First-principles data

r2SCAN gives Br6Cs2Ta in P-3m1 a N(E) within ~0.2 eV of EF of 1.127 states/eV per atom.
HISS predicts that the (100) surface of Li4CuNCl2 in Immm (9.0 Å film) has a calculated band gap of 1.06 eV.
PBEsol gives BCNa in P63/mmc a calculated minimum vertical band gap of 0.790 eV.
r2SCAN+rVV10+SOC predicts that the point defect V_W⁰ in NbO-type tungsten mononitride (48-atom simulation cell, N-rich chemical potentials) has a formation energy E_f of 3.30 eV.
r2SCAN gives the point defect O_N (site 2 of 2) in CHf8N4 in R-3m (site fraction 1/8) a substitutional energy of -0.92 eV.
r2SCAN+D3(BJ) gives the (001) surface of Ca3VN3 in Cmcm (12.5 Å film) an E_vac − E_CBM of 2.56 eV.
LDA gives the (110) surface of Cu2O3Si in Cmc21 (film 4.7 angstroms in thickness) (remark: doubtful: it includes the strain energy of another functional's geometry) a surface energy σ of 0.70 J m⁻².
HSE06 gives the (010) surface of cadmium metastannate in P21/m (film 9.8 angstroms in thickness) an average nearest-neighbor distance ⟨dNN⟩ of 2.008 Å, a separation of the film's two opposite outermost atomic planes of 8.719 Å and a shortest interatomic contact of 1.923 Å.
r2SCAN+D3(BJ)-ATM gives the (001) surface of Pd2Pt8Rh in C2/m (film 5.9 angstroms in thickness) a N(E) within ~0.2 eV of EF of 1.502 states/eV per atom.
GAM gives Mo2O6V in P42/mnm a N(E) within ~0.4 eV of EF of 0.518 states/eV per atom, a spin polarization near EF of 35.28 % and a largest on-site spin moment of 1.431 μB.
r2SCAN+SOC gives Al8NbPt6 in Cm (intermediate defect pair) (remark: doubtful: it includes the strain energy of another functional's geometry) an energy of the pair relative to the two isolated defects of -0.902 eV.
r2SCAN predicts that the point defect Fe_V (site 2 of 2) in B6NbV4 in Cmmm (site fraction 1/16) has a N(E) within ~0.4 eV of EF of 0.339 states/eV per atom, a spin polarization near EF of -0.38 %, a total magnetization of the cell of 2.966 μB and a largest on-site spin moment of 2.399 μB.
AM05 gives the (11-20) surface of Si4C in R-3m (3.5 Å film) (remark: doubtful) a N(E) within ~0.2 eV of EF of 0.242 states/eV per atom.
PBEsol predicts that Ba4TeI4 in C2/m has a N(E) within ~0.2 eV of EF of 0.420 states/eV per atom, a VRH shear modulus G of 8.34 GPa, a Hill Young's modulus EH of 21.02 GPa, a VRH Poisson's ratio of 0.261, a longitudinal wave velocity of the polycrystalline aggregate of 2.277 km s⁻¹ and a vt (polycrystal) of 1.295 km s⁻¹.
LDA gives the point defect Rh_Co in L12 Co3V (site fraction 1/24) (remark: doubtful: it includes the strain energy of another functional's geometry) a substitutional energy of 0.08 eV.
r2SCAN+D3(BJ) predicts that S10Sn2Ti2Zr in C2/m has a volume per atom of 21.7 A^3/atom.
SevenNet-0 (machine-learned potential) gives the point defect V_O⁰ (next to 4 Cu) in Cu5O8Zn in F-43m (28-atom supercell, referenced to the pure elements) a formation energy E_f of 0.31 eV.
PBEsol gives the point defect Zn_Ga in Ga2In6O8Pt in Fm-3m (site fraction 1/4) a total magnetization of the cell of 1 μB and a largest on-site spin moment of 0.036 μB.
PBEsol gives the point defect Br_Te in Ag2GeHgS2Te2 in Fmm2 (site fraction 1/8) a substitutional energy of -0.24 eV.
HSE03 gives Ge substituting for Ga (9-fold site) in Sr2Ga2Al in C2/m (1 in 12) a N(E) within ~0.4 eV of EF of 0.404 states/eV per atom.
LDA gives AsLaO8ScV in I-4m2 an optical transition energy (median) of 7.217 eV.
rVV10 predicts that Te substituting for P in MgP2H10O10 in P-1 (1 in 4) has a total magnetization of the cell of 1 μB and a largest on-site spin moment of 0.107 μB.
PBEsol predicts that the (11-20) surface of PdNi5 in P-6m2 (3.8 Å film) has a workfunction of 4.67 eV.
r2SCAN predicts that the (0001) surface of Al2HfSc4 in R-3m (film 21.8 angstroms in thickness) has a N(E) within ~0.2 eV of EF of 1.075 states/eV per atom.